Simulation summary

According to PBEsol, triclinic MgCdCoAs$_{2}$O$_{8}$ (space group P1) (+1.6% biaxial strain in the (001) plane) has a maximum first-shell bond length around magnesium of 2.147 angstrom and an ε$_{⊥}$ (normal to the (001) plane) of -0.930 %.

At the PBEsol level, orthorhombic Ag$_{3}$SH$_{2}$ (space group Immm) shows a volume of 13.5 Å³ per atom.

At the HSE06 level, Y4Al5Zn (space group Amm2) (-0.5% uniaxial strain along [100]) shows a computed band gap of 0.00 eV.

At the PBEsol level, monoclinic Ni$_{4}$Mo$_{3}$WS$_{16}$ (space group C2) shows a computed band gap of 0.00 eV.